{"compound": "amorphous InGaZnO4 (cooled at 270 K/ps)", "system": "O atom (bonded to 1 In, 1 Ga and 2 Zn; 1.99 Å from the defect) at an O vacancy (charge +2; the missing O was bonded to 1 In and 2 Ga; nearest metals Ga at 1.6 Å, Ga at 2.1 Å, In at 2.3 Å, In at 3.3 Å and Zn at 3.6 Å)", "method": "HSE06 on r²SCAN geometries", "remark": "such values missed their lab check; a learned potential made the glass; includes a lasting rearrangement of the glass", "quadrupole coupling C_Q of ¹⁷O [MHz]": -3.05}